Calculations on a neutral Ag vacancy in CoNi2AgAl4 (P4/mmm) (32-atom cell) with r2SCAN yield an average outward displacement of the defect's nearest neighbors of -0.049 Å and a maximum change in position of a host atom of 0.093 Å. Calculations on the I$_{\mathrm{Se}}$ defect (6-fold site) in Sb$_2$Se$_2$Te (R3m) (substituted fraction x = 1/14) with LDA (remark: doubtful: it includes the strain energy of another functional's geometry) yield a substitution energy of 0.4 eV. Calculations on the V$_{\mathrm{Co}}$[0] defect in Nb$_8$RhCo$_2$Sb$_4$ (I$\bar{4}$2m) (30-atom supercell, elemental reference states) with r2SCAN yield a formation energy E$_f$ of 2.2 eV. With r2SCAN, we obtain for the (010) surface of AgHgSI (P212121) (3.8 Å film) an ionisation energy of 5.8 eV. Calculations on the Nb$_{\mathrm{Zr}}$[0] defect in a sheet of HfZrNbS$_6$ (36-site supercell) with SG4 yield an average DOS within approximately ±0.4 eV of the Fermi level of 0.368 states/eV per atom. Calculations on BeHg$_2$ZnSeTe$_3$ (Pm) with HSE06 yield a ΔE$_f$ of -0.4 eV atom⁻¹. Calculations on P substituting for Ni (site 2 of 2) in La4Ni3O8 (I4/mmm) (1 in 6) with r2SCAN (remark: doubtful) yield a substitution energy of -0.2 eV. Calculations on Sc$_4$Ru$_3$Ga (R$\bar{3}$m) with SevenNet-l3i5 (machine-learned potential) (remark: without LO-TO splitting) yield a highest optical phonon frequency at Γ of 225 1/cm.